HfN on nitride planes Al·Al·Al·Al·Al·Al·Al·Al·Al·Al on GaN at −2% strain, Al in channel plane 6 by LDA (remark: planes in order from the GaN) → least buckling of a nitride plane 0.57 Å, depth of the electron gas 13.1 Å, subband splitting 0.180 eV